Calculated properties

compound, symmetry, functional, remark, mixing energy relative to TaNbSi2P2 and WNbSi2P2 in the P4mm structure [meV atom⁻¹]
TaWNb2Si4P4, I4mm, r²SCAN+SOC, doubtful: it includes the strain energy of another functional's geometry, -7.264